First-principles data

Task: estimate the r2SCAN result for perrierite-type Sr4Ti5Si4O22 (C2/m).
Answer: static dielectric constant 20.7